Simulation summary

An O atom (bonded to 3 In and 1 Zn; 3.26 Å from the defect) at an O vacancy (charge +2; the missing O was bonded to 4 In; nearest metals In at 2.3 Å, In at 2.7 Å, In at 2.7 Å, In at 2.9 Å and In at 3.5 Å) in amorphous In-Zn-O with In:Zn = 5:1 was studied in DFT-r2SCAN (remark: not checked against measurements; a learned potential made the glass; includes a lasting rearrangement of the glass; without the cell's charged background, about 0.2 eV higher per unit of positive charge; with the core hole its sign may differ), where its initial-state O 1s core-level binding energy shift relative to the O average in the defect-free film equals -0.03 eV and its initial-state O 1s core-level binding energy shift relative to the same atom in the defect-free structure equals 0.07 eV.
the elementary step N(CH$_{3}$)$_{2}$* → CH$_{3}$NCH$_{2}$* + H* at the Si/Ti-terminated (0001) surface of Ti$_{5}$Si$_{3}$ was studied in r2SCAN+rVV10//rev-vdW-DF2 (remark: the same calculation in rev-vdW-DF2 missed its lab check; run without spin, with rev-vdW-DF2's change with spin added; the program warned about an electronic state; the saddle has no imaginary mode on a rigid slab; the saddle is mainly another motion than the bond's breaking), where its forward barrier E$_{a}$,fwd, referenced to the adsorbed reactant equals 0.81 eV.
Within r2SCAN+rVV10 on r2SCAN geometries, an extra Sr atom in amorphous La2O3 (Fermi level at mid-gap) (remark: not checked against measurements; a learned potential made the glass) is found to have a minimum-energy charge state q of 2 e.
A Ga atom (with a share of the trapped electrons; neighbours O at 1.92, 1.92 and 2.07 Å; nearest metal Zn at 2.36 Å; 3.43 Å from the defect) at interstitial H (charge -1; as a hydroxyl; nearest metals Ga at 2.4 Å, Zn at 2.5 Å, Zn at 2.5 Å, Ga at 2.8 Å and Ga at 3.0 Å) in amorphous Ga-Zn oxide (Ga:Zn = 1:1) was studied in LAK ΔSCF on r2SCAN geometries (remark: not checked against measurements; a learned potential made the glass; metals trap two of the electrons; without the cell's charged background, about 0.2 eV higher per unit of positive charge), where its E$_{B}$(Ga 2p) − ⟨E$_{B}$(Ga 2p, defect-free film)⟩ equals -0.63 eV.
Within DD-PBE0 on HSE06 geometries, a N$_\text{i}$-Si$_\text{Ga}$ pair in GaN (charge +1, spin 1/2, about Cs symmetry) is found to have a net unpaired spin on all gallium atoms combined of 0.03 electrons, a net unpaired spin on all nitrogen atoms combined of 0.94 electrons and a net unpaired spin on all silicon atoms combined of 0.03 electrons.
A Zn atom (neighbours O at 1.92, 1.94, 1.98 and 2.05 Å; nearest metal Zn at 2.96 Å; 3.49 Å from the defect) at interstitial H (charge +1; as a hydroxyl; nearest metals Zn at 2.5 Å, In at 2.6 Å, Zn at 2.6 Å, Zn at 2.6 Å and In at 3.0 Å) in amorphous In-Zn oxide (In:Zn = 1:2) was studied in HSE06 ΔSCF on r2SCAN geometries (remark: not checked against measurements; a learned potential made the glass; includes a lasting rearrangement of the glass; without the cell's charged background, about 0.2 eV higher per unit of positive charge), where its E$_{B}$(Zn 2p) − ⟨E$_{B}$(Zn 2p, defect-free film)⟩ equals -0.24 eV.
One Kr atom in Ta$_{2}$O$_{5}$ with an amorphous structure (at one cell's bottleneck, in a ring of 8 Ta and 8 O atoms, centred 1.63 Å from the nearest atom of the undisturbed glass, closest contact Kr to O 2.58 Å) was studied in PBE0-D3(BJ) on r2SCAN+rVV10 geometries (remark: not checked against measurements; a learned potential made the glass; bonds of the glass change), where its gas permeation barrier, taken as the maximum insertion energy along the easiest path through the glass with respect to the free gas equals 3.64 eV and its E$_{a}$ for diffusion (highest transition state on the easiest route through the glass vs. the most stable site) equals 3.07 eV.
The point defect P$_\text{i}$ in corundum (Al$_{2}$O$_{3}$) (charge -1, no free-carrier scattering, 1e20 defects/cm³) was studied in PBEsol (partly with r2SCAN force constants) + T-matrix and Boltzmann transport (remark: the same calculation in r2SCAN missed its lab check on dopants that give free carriers; the defect's scattering is probably a little low), where its defect contribution to the mean phonon scattering rate at 2 THz equals 4.2 ns⁻¹, its defect contribution to the mean phonon scattering rate at 3 THz equals 35 ns⁻¹, its defect contribution to the mean phonon scattering rate at 4 THz equals 360 ns⁻¹, its defect contribution to the mean phonon scattering rate at 6 THz equals 280 ns⁻¹, its defect contribution to the mean phonon scattering rate at 8 THz equals 240 ns⁻¹ and its defect contribution to the mean phonon scattering rate at 12 THz equals 270 ns⁻¹.
Within DD-PBE0, F on O's site in amorphous In-Ga oxide (In:Ga = 1:2) (at an O site originally bonded to Ga at 1.82 Å, In at 2.10 Å, In at 2.21 Å) (remark: a learned potential made the glass; not checked against measurements; one site in one model) is found to have a Fermi level, counted upwards from the conduction band minimum, at which the ion takes two electrons and parts into a neutral O vacancy and a distant ion (charge +1) of 0.00 eV.
Within DD-PBE0 on HSE06 geometries, Ni on Zr's site in monoclinic ZrO2 (space group P21/c) (charge +2, spin 1, about C1 symmetry, nucleus: Ni with 6 O at 1.84 to 2.00 Å, part of the defect, 1.92 Å from the atom with the most spin) (remark: transition-metal guests' couplings missed their lab check; a lower, rearranged state exists; the orbital term is left out, and may be large) is found to have a ⁶¹Ni anisotropic hyperfine interaction constant b (A$_{∥}$ = a + 2b) of 0.89 MHz.
Within HSE06 on r2SCAN geometries, a Ga atom (bonded to 6 O; 3.80 Å from the defect) at an O vacancy (charge 0; the missing O was bonded to 4 In; nearest metals In at 1.6 Å, In at 2.2 Å, In at 2.2 Å, In at 2.6 Å and In at 3.6 Å) in amorphous In-Ga-O with In:Ga = 2:1 (remark: such values missed their lab check; a learned potential made the glass) is found to have a C_Q(⁷¹Ga) of -16.2 MHz.
Within DFT-r2SCAN, cubic CuI (space group #216) (in tension along [100], other stresses relaxed) is found to have an ε$_{trans}$ (⊥ load, ⊥ [010]) at ε$_{axial}$ = +15% of -5.2 %, an ε$_{trans}$ (⊥ load, ⊥ [010]) at ε$_{axial}$ = +17.5% of -5.8 %, an ε$_{trans}$ (⊥ load, ⊥ [010]) at ε$_{axial}$ = +20% of -6.4 %, an ε$_{trans}$ (⊥ load, ⊥ [010]) at ε$_{axial}$ = +22.5% of -7.0 %, an ε$_{trans}$ (⊥ load, ⊥ [010]) at ε$_{axial}$ = +25% of -7.5 % and an ε$_{trans}$ (⊥ load, ⊥ [010]) at ε$_{axial}$ = +27.5% of -8.0 %.